compound & symmetry & theory & mean distance from Sb to its 10 nearest neighbours [Å] \\
\hline
Pd2Au3Sb2Si3 & P2/m, #10 & GGA-PBEsol & 2.988 \\